Computed values

[MACE-MPA-0 (machine-learned potential)] TiAlCu2 [P4/nmm]: Hill-averaged shear modulus GH = 49.33 GPa, VRH Young's modulus = 131.6 GPa, stiffness matrix element C11 = 161.3 GPa, stiffness matrix element C12 = 106.2 GPa, stiffness matrix element C13 = 123.6 GPa, stiffness matrix element C33 = 159.4 GPa
[PBEsol] Mg3BN3 [P4/mmm]: Hill-averaged shear modulus GH = 50.70 GPa, VRH Young's modulus = 133.2 GPa, stiffness matrix element C11 = 277.4 GPa, stiffness matrix element C12 = 21.68 GPa, stiffness matrix element C13 = 51.52 GPa
[MACE-MPA-0 (machine-learned potential)] BaLa2SnO6 [R3]: Hill-averaged shear modulus GH = 34.37 GPa, VRH Young's modulus = 92.09 GPa, stiffness matrix element C11 = 178.9 GPa, stiffness matrix element C12 = 97.64 GPa, stiffness matrix element C13 = 61.06 GPa, stiffness matrix element C33 = 109.4 GPa
[MACE-MPA-0 (machine-learned potential)] LiLuC2O6 [R-3]: Hill-averaged shear modulus GH = 27.18 GPa, VRH Young's modulus = 70.77 GPa, stiffness matrix element C11 = 136.7 GPa, stiffness matrix element C12 = 47.30 GPa, stiffness matrix element C13 = 21.94 GPa, stiffness matrix element C33 = 95.20 GPa
[PET-OMAD-S (machine-learned potential)] SrPd5 [P6/mmm]: Hill-averaged shear modulus GH = 54.35 GPa, VRH Young's modulus = 142.5 GPa, stiffness matrix element C11 = 179.1 GPa, stiffness matrix element C12 = 82.88 GPa, stiffness matrix element C13 = 95.65 GPa, stiffness matrix element C33 = 239.8 GPa
[PET-OMAD-S (machine-learned potential)] Mg2Zn3CdSe4Te2 [Cm]: Hill-averaged shear modulus GH = 17.65 GPa, VRH Young's modulus = 47.20 GPa, highest zone-center phonon frequency of the computed cell = 310.9 cm⁻¹, enthalpy of mixing ΔH_mix from the P3m1 end members MgZn2Se2Te and MgCd2Se2Te = 1.920 meV per atom, Poisson's ratio (Voigt–Reuss–Hill average) = 0.337, isotropic aggregate VP = 3.853 km/s
[PET-MAD-S 1.6 (machine-learned potential)] MgAg2GeSe4 [I-4]: Hill-averaged shear modulus GH = 13.13 GPa, VRH Young's modulus = 36.06 GPa, stiffness matrix element C11 = 59.25 GPa, stiffness matrix element C12 = 42.89 GPa, stiffness matrix element C13 = 41.37 GPa, stiffness matrix element C33 = 55.17 GPa
[rigid-ion Morse (force field)] SrGe4O9 [C2]: Hill-averaged shear modulus GH = 51.70 GPa, VRH Young's modulus = 134.2 GPa, Poisson's ratio (Voigt–Reuss–Hill average) = 0.297, isotropic aggregate VP = 6.192 km/s, polycrystalline transverse sound velocity = 3.324 km/s, ΘD (elastic) = 467.2 K